Calculated properties

HSE06+D3 run on W4(N2)(N3H)(N3)22 (space group P1) finished: calculated band gap = 0.8 eV
DFT-HSE06 run on Li6O2Te (space group Fm-3m) finished: calculated band gap = 2.5 eV
HSE06 with spin-orbit coupling run on Be8PoTe9Zn2 (space group P1) finished: calculated band gap = 2.2 eV
DFT-r2SCAN run on Na2CdGeO4 (space group Pc) finished: calculated band gap = 2.8 eV